DFT results

With r2SCAN+rVV10, we obtain for BiSe2 (C2/m, #12) an effective electron mass at 2° to the a direction of 0.11 mₑ, an electron effective mass along [010] of 0.28 mₑ and a me* (2° from c*) of 0.37 mₑ.
Calculations on Ca3HfSi2O9 (P21/c) with DFT-r2SCAN yield a conduction-band effective mass at 8° from [101] of 0.61 mₑ, an electron effective mass along [010] of 0.71 mₑ and an effective electron mass at 27° to the a direction of 0.74 mₑ.
With r2SCAN+rVV10, we obtain for W2MoSe4S2 (P3m1) an electron effective mass in the ab plane of 0.41 mₑ.
Calculations on B8O (Pm) with DFT-r2SCAN yield a me* (4° from c*) of 0.62 mₑ, an electron effective mass along [010] of 0.71 mₑ and an effective electron mass at 4° to the a direction of 1.2 mₑ.
Calculations on C10H12Cl2O4 (P21/c, #14) with r2SCAN+rVV10 yield an electron effective mass along the c axis of 1.8 mₑ and an electron effective mass along [010] of 6.4 mₑ.
With DFT-r2SCAN, we obtain for Cu2ZnSiTe2Se2 (C2) an electron effective mass along [010] of 0.14 mₑ, an electron effective mass me* at 30° from c of 0.14 mₑ and an electron effective mass at 30° from the normal to the bc plane of 0.15 mₑ.
With DFT-r2SCAN, we obtain for MnIn2PuO8 (Cmmm, #65) an electron effective mass along the c axis of 1.4 mₑ, an effective mass of electrons along the crystallographic a axis of 1.8 mₑ and an electron effective mass along [010] of 3.7 mₑ.
Calculations on C28H24CoN4O10 (P-1) with r2SCAN+rVV10 yield a [01−1]-direction electron mass of 1.6 mₑ and a conduction-band effective mass at 7° from [1−1−1] of 27 mₑ.
With DFT-r2SCAN, we obtain for AgPdGaO4 (Imma) an effective mass of electrons along the crystallographic a axis of 0.43 mₑ, an electron effective mass along the c axis of 0.48 mₑ and an electron effective mass along [010] of 0.79 mₑ.
Calculations on Ba2CuAgSb2 (P-6m2, #187) with r2SCAN+rVV10 yield an electron effective mass in the ab plane of 0.35 mₑ and an electron effective mass along the c axis of 1.4 mₑ.
With r2SCAN+rVV10, we obtain for Tl2AuCl4 (P4/mmm, #123) an electron effective mass in the ab plane of 5.5 mₑ.
Calculations on RbScPuBr6 (P-31c, #163) with r2SCAN+rVV10 yield an electron effective mass in the ab plane of 10 mₑ and an electron effective mass along the c axis of 48 mₑ.
Calculations on Zn4(P2Se6)3 (C2/m, #12) with r2SCAN+rVV10 yield an effective electron mass at 7° to the a direction of 1.2 mₑ, an electron effective mass along [010] of 1.8 mₑ and a me* (7° from c*) of 5.0 mₑ.
Calculations on K2Sc2ZrS6 (C2/m, #12) with r2SCAN+rVV10 yield an electron effective mass along [010] of 0.62 mₑ, an effective mass of electrons along the crystallographic a axis of 0.63 mₑ and a conduction-band effective mass normal to the (001) plane of 1.8 mₑ.
Calculations on C7H7N3O (P21/c, #14) with r2SCAN+rVV10 yield an effective mass of electrons along the crystallographic a axis of 2.9 mₑ, an electron effective mass along [010] of 30 mₑ and a conduction-band effective mass normal to the (001) plane of 38 mₑ.
With r2SCAN+rVV10, we obtain for Cs2Pm2HfTe6 (C2/m, #12) an electron effective mass along [010] of 0.31 mₑ, an electron effective mass at 9° from the normal to the bc plane of 0.85 mₑ and an electron effective mass me* at 9° from c of 1.9 mₑ.
With r2SCAN+rVV10, we obtain for CsSrPS4 (P21/m, #11) an electron effective mass along [010] of 0.57 mₑ, an electron effective mass me* at 10° from c of 0.72 mₑ and an electron effective mass at 10° from the normal to the bc plane of 1.0 mₑ.
With r2SCAN+rVV10, we obtain for CsHoGeSe3 (P21/m) an electron effective mass along [010] of 0.16 mₑ, an effective electron mass at 4° to the a direction of 2.2 mₑ and a me* (4° from c*) of 23 mₑ.
Calculations on Rb2CeAu2Se4 (C2/m, #12) with r2SCAN+rVV10 yield an electron effective mass along [010] of 6.6 mₑ.
With DFT-r2SCAN, we obtain for inverse spinel MgIn2O4 (Imma, #74) an electron effective mass along the c axis of 0.25 mₑ, an electron effective mass along [010] of 0.25 mₑ and an effective mass of electrons along the crystallographic a axis of 0.26 mₑ.
Calculations on SrGdCuTeSe2 (Cmcm, #63) with r2SCAN+rVV10 yield an effective mass of electrons along the crystallographic a axis of 0.40 mₑ, an electron effective mass along the c axis of 1.1 mₑ and an electron effective mass along [010] of 1.6 mₑ.
With DFT-r2SCAN, we obtain for Na2Sb2(C2O4)F6 (C2/c) an electron effective mass along the c axis of 4.6 mₑ and an electron effective mass along [010] of 7.0 mₑ.
Calculations on NaNbOBr4 (C2, #5) with r2SCAN+rVV10 yield an electron effective mass along the c axis of 0.54 mₑ and an electron effective mass along [010] of 8.3 mₑ.
With DFT-r2SCAN, we obtain for LiGd4CuO8 (Cmmm, #65) an effective mass of electrons along the crystallographic a axis of 1.0 mₑ and an electron effective mass along the c axis of 1.0 mₑ.